Simulation summary

Within HSE06 on r2SCAN geometries, an O atom (bonded to 2 In and 1 Zn; 3.68 Å from the defect) at an O vacancy with one H 2.1 Å away (charge -1; as H on metal; the missing O was bonded to 2 Ga and 1 Zn; the metals nearest to the vacant site are Ga at 1.4 Å, Ga at 1.4 Å, Zn at 1.9 Å, Ga at 3.8 Å and In at 3.8 Å) in underdense amorphous InGaZnO₄ of density 5.24 g/cm³ (remark: such values missed their lab check; a learned potential made the glass; metals trap two of the electrons, and in HSE06 such forms are almost never as stable as charge +1) is found to have a ¹⁷O quadrupolar coupling constant C_Q of 4.81 MHz. Within HSE06 hybrid DFT, the manganese interstitial in α-GeSe (remark: a lower state may be missing; less sure for a partly filled d or f shell; this method missed its lab check) is found to have a (2+/0) level relative to the valence band maximum of 0.73 eV and a (2+/0) level's depth below the conduction band minimum of 0.64 eV. the second transition structure in the reaction where HF cleaves the Si–N bond of Si(OH)₃–NHSi(NH₂)₃ (a molecular model of silicon nitride) in water (3 further explicit waters, etchant at 1 mol/L, associative path; at this point: Si-N breaks) was studied in ωB97M-V/SMD//B3LYP-D4, where its Si-N Wiberg bond order (bond to the leaving group) equals 0.22, its IAO-derived charge of the silicon center equals 1.93 e and its IAO-derived partial atomic charge on the N being displaced equals -0.98 e. gaseous Ba(OH) (name: hydroxobarium) was studied in binary-encounter-Bethe (BEB) theory on G0W0 levels//ωB97X-D3(BJ) (remark: not checked against measurements; too low, as an outer core shell is left out), where its total cross section for ionization by electron impact at 8 eV equals 3.68 Å², its total cross section for ionization by electron impact at 10 eV equals 4.86 Å², its total cross section for ionization by electron impact at 12 eV equals 5.91 Å², its total cross section for ionization by electron impact at 15 eV equals 6.97 Å², its total cross section for ionization by electron impact at 20 eV equals 8.01 Å² and its total cross section for ionization by electron impact at 30 eV equals 8.68 Å². A beryllium substitutional on silicon neighboring a magnesium substitutional on silicon in 4H-SiC (lowest-energy configuration for each charge state) was studied in HSE06 hybrid DFT (remark: the spin is unsure; not checked against measurements), where its formation energy change ΔE_form at the VBM for defect charge -2 and a -1.5% hydrostatic change in cell volume equals 118 meV, its formation energy change ΔE_form at the VBM for defect charge -2 and a +1.5% hydrostatic change in cell volume equals -129 meV, its formation enthalpy change of the defect in charge state -2 with -2% equibiaxial strain in the (001) plane, Fermi energy at the valence-band edge equals -147 meV, its ΔE_form (-1% strain, uniaxial stress ∥ [100], q = -2, EF at VBM, most stable orientation) equals -262 meV and its ΔE_form (+1% strain, uniaxial stress ∥ [100], q = -2, EF at VBM, most stable orientation) equals -186 meV. Within r2SCAN+rVV10, the band of the skeletal bend at C bonded to O and Ru (mixed with the skeletal bend at Ru bonded to C and 9 Ru; 2 modes per cell) at the reacting site after the step W(CO)6 → W(CO)5* + CO* on bare Ru(0001) surface (supercell cross-section 1.0 nm²) (remark: such values missed their lab check in r2SCAN+rVV10; the product may have lower forms) is found to have an intensity-weighted mean harmonic frequency of 433 1/cm. An O atom (bonded to 3 In and 1 Ga; 2.66 Å from the defect) at interstitial H (charge -1; as H on metal; nearest metals Ga at 1.6 Å, In at 2.5 Å, In at 2.8 Å, In at 3.0 Å and Ga at 3.2 Å) in non-crystalline In-Ga oxide of metal composition In:Ga = 2:1 was studied in r2SCAN meta-GGA (remark: not checked against measurements; a learned potential made the glass; usually not the lowest form at this charge; without the cell's charged background, about 0.2 eV higher per unit of positive charge; with the core hole its sign may differ), where its initial-state chemical shift of the O 1s binding energy from its mean in the defect-free film equals -0.09 eV and its O 1s BE shift (initial state only, same atom, defective minus pristine) equals -0.05 eV. A beryllium substitutional on gallium neighboring an iron substitutional on gallium in beta-Ga₂O₃ (defect charge +1, Ga_4c and Ga_6c sites, C1 point symmetry) was studied in PBEsol at r2SCAN's lattice, where its mean Be–O distance (defect Be to 3 O neighbours) equals 1.590 angstrom. Within r2SCAN meta-GGA, In-site-doped In₂O₃ (Ia-3) with [Ti]/([Ti] + [In]) = 1.56% (4.8×10²⁰ cm⁻³) (r2SCAN cell dimensions of the dopant-free crystal, periodic neutral dopants on 6-coordinate sites with O ligands, local point group 2, spin-orbit effects excluded) (remark: not checked against measurements; another form is close in energy, and other methods may prefer it) is found to have a doping-induced valence band edge shift (aligned at the host cores) of -0.015 eV, a band-unfolding weight of the VBM state of 95 %, a Ti character at the top of the valence band of 0.0 %, a dopant-induced CB edge shift (host-core reference) of 0.020 eV, a CBM spectral weight of 99 % and a Ti contribution to the conduction band minimum of 0.3 %. Within RPBE//rev-vdW-DF2, the reaction Mo(N(CH3)2)4* → Mo(N(CH3)2)3* + N(CH3)2* on Mo(321) precovered with 3.0 N(CH3)2 per nm² (cell cross-section 1.67 nm^2) (remark: the reactant is unbound in this method, so this means little) is found to have an activation energy from the adsorbed reactant of 0.30 eV. Within r2SCAN+rVV10, a single Cu adatom on the Al(111) surface whose outermost layer is one-quarter Pd (remark: not checked against measurements; the adatom is metastable, as it's lower once it enters or rearranges the surface; the adatom is partly embedded, or the surface buckles under it; probably depends on the cell's size; the added element's arrangement is assumed) is found to have an adatom migration barrier for hopping in the most favorable direction of 0.485 eV. The reaction Y-O + NH3 → Y-NH2 + H-O of one molecule with one Y-O bond in Y₂O₃ in non-crystalline form (reaction at one typical 2.16 Å bond, where the attacked Y has 6 O ligands and the departing O binds 4 Y at 87°, 100° and 105° to that bond) was studied in rev-vdW-DF2 on r2SCAN+rVV10 geometries (remark: the same calculation in r2SCAN+rVV10 missed its lab check on reaction energies; a learned potential made the glass; other bonds change too; the search is unsure in glasses with a metal; the attacked bond doesn't fully break; includes a lasting rearrangement of the glass; includes a settling of the glass itself), where its reaction energy ΔE referenced to the isolated molecule and the bare glass, negative if favorable equals 0.84 eV. Within r2SCAN on HSE06 geometries, a lithium substitutional on magnesium neighboring a scandium substitutional on magnesium in MgO (charge +1, spin 1/2, about Cs symmetry, nucleus: Mg with 6 O at 2.01 to 2.21 Å, 2.21 Å from the atom with the most spin) (remark: HSE06, which gave the structure, may spread the hole too far; the isotropic part lacks core polarization) is found to have an A_iso(²⁵Mg) of 3.65 MHz and a b(²⁵Mg) = (A∥ − a)/2 of -0.41 MHz. Within HSE06 hybrid DFT, a bismuth substitutional neighboring a nitrogen substitutional in Si (lowest-energy configuration for each charge state) is found to have a defect relaxation volume for q = 0 of -9.0 Å³, a formation energy sensitivity to equibiaxial tensile strain in the (001) plane for the defect with charge 0, ∂E_form/∂ε of 69 meV/%, a strain derivative of the defect formation energy for uniaxial stress along [110] (tensile strain positive), charge state 0, minimum over defect orientations of -43 meV/% and a highest slope of formation energy vs. tensile strain among defect orientations, uniaxial stress along [110], charge 0 of 107 meV/%. An O atom (bonded to 3 In; 2.38 Å from the defect) at interstitial H (charge -1; as a hydroxyl; nearest metals Ga at 2.4 Å, In at 2.7 Å, Ga at 3.0 Å, Ga at 3.3 Å and Ga at 3.4 Å) in a-In–Ga–Zn–O with cation ratio In:Ga:Zn = 1:4:1 was studied in LAK on r2SCAN geometries (remark: such values missed their lab check; a learned potential made the glass; metals trap two of the electrons, and in HSE06 such forms are almost never as stable as charge +1; includes a lasting rearrangement of the glass), where its ¹⁷O quadrupolar coupling constant C_Q equals 4.56 MHz. H atom transfer from adsorbed CH₂NH to the Al-terminated Ni₂Al₃(101̄1) surface, leaving CH₂N* was studied in RPBE//rev-vdW-DF2 (remark: not checked against measurements), where its reaction energy for separately adsorbed reactants and products equals 0.08 eV. An O atom (bonded to 2 In and 2 Zn; to 2 In and 3 Zn without the defect; 3.76 Å from the defect) at interstitial H (charge -1; as H on metal; nearest metals In at 1.8 Å, In at 2.0 Å, Zn at 2.9 Å, Zn at 3.1 Å and In at 3.4 Å) in non-crystalline In-Zn oxide of metal composition In:Zn = 2:1 was studied in r2SCAN meta-GGA (remark: such values missed their lab check; a learned potential made the glass; usually not the lowest form at this charge), where its ¹⁷O quadrupolar coupling constant C_Q equals 1.57 MHz and its electric-field-gradient (EFG) asymmetry η equals 0.64. a shorted capacitor of wurtzite Al0.67Sc0.33N (0001) between Ti-ended TiN(111) electrodes (8 cation planes thick, ordered alloy with zigzag chains of the rarer cation, rock-salt TiN strained to fit the film, abrupt single-domain model, with Ta in place of the metal of the electrode's first plane at its top interface, at the bottom electrode) was studied in LDA on r2SCAN+rVV10 geometries (remark: the same calculation in r2SCAN+rVV10 missed its lab check; the electrode is strained by up to 5.6%; an electrode reconstructed; includes any change in the interface's bonding), where its ΔΦB for electrons (P away from electrode − P toward electrode) equals -0.91 eV. AlSb [F4̄3m] (under uniaxial tension along [111], all other stress components relaxed) was studied in r2SCAN meta-GGA, where its lowest vibrational frequency of a small supercell strained 15% in tension (rigid translations removed, imaginary shown as negative) equals 1.99 THz. Within r2SCAN meta-GGA, interstitial platinum (Ptᵢ) diffusion in rutile GeO₂ [P4₂/mnm] (path: the lowest for long-range travel along one line, charge +2) (remark: a rival form or path lies close; it may have changed its form; not checked against measurements) is found to have an activation energy for migration under -2% biaxial strain in the (001) plane of 2.005 eV. Within rev-vdW-DF2, phosphorus outdiffusion at silicon-terminated tetragonal WSi₂(112) (areal density 1.2 P atoms/nm², from the strongest binding site no more than 2.15 Å below the surface to the strongest one on it) (remark: not checked against measurements; a host atom moved far off its site; metastable, as a structure with a displaced host atom lies over 1 eV lower; the saddle leads to a state with a displaced host atom; not the effective barrier, as the route passes a lower minimum that would trap the atom) is found to have an energy of the saddle point relative to the starting site, without zero-point energy of 0.11 eV. Within HSE06-D3(BJ) on r2SCAN+rVV10 geometries, a bilayer of WSSe (Se-W-S from the bottom) on WSSe (S-W-Se from the bottom) in AbA BcB stacking (under a vertical pressure of 8 GPa, sites lettered from the bottom, anions in capitals) (remark: not checked against measurements) is found to have an electrostatic potential of the top vacuum region relative to the bottom one of -107.0 mV. An O atom (bonded to 2 Ga and 1 Zn; 2.63 Å from the defect) (the higher in shift of 2 such) at an O vacancy with one H 3.7 Å away (charge -1; as H on metal; the missing O was bonded to 2 Ga and 1 Zn; the metals nearest to the vacant site are Zn at 1.4 Å, In at 1.9 Å, Zn at 2.3 Å, Ga at 3.0 Å and Zn at 3.3 Å) in a-In–Ga–Zn–O with cation ratio In:Ga:Zn = 1:1:2 was studied in r2SCAN meta-GGA (remark: not checked against measurements; a learned potential made the glass; metals trap two of the electrons, and in HSE06 such forms are almost never as stable as charge +1; without the cell's charged background, about 0.2 eV higher per unit of positive charge; with the core hole its sign may differ), where its initial-state chemical shift of the O 1s binding energy from its mean in the defect-free film equals 0.40 eV and its O 1s BE shift (initial state only, same atom, defective minus pristine) equals -0.16 eV. An In atom (bonded to 5 O; 3.88 Å from the defect) at interstitial H (charge -1; as H on metal; nearest metals Zn at 1.8 Å, In at 1.9 Å, Ga at 2.6 Å, Ga at 3.0 Å and In at 3.0 Å) in a-In–Ga–Zn–O with cation ratio In:Ga:Zn = 3:2:1 was studied in LAK on r2SCAN geometries (remark: such values missed their lab check, which had only other elements; a learned potential made the glass; usually not the lowest form at this charge), where its indium-115 quadrupolar coupling C_Q equals -130 MHz.